Simulation summary

BaGa(BO3)F2 (P63/m, No. 176), substitutional sulfur impurity at the fluorine site, at the defect's most favorable μ limit
functional: r2SCAN with HSE06 band edges
remark: further charges may be stable
formation energy at the VBM for charge state +2: -0.85 eV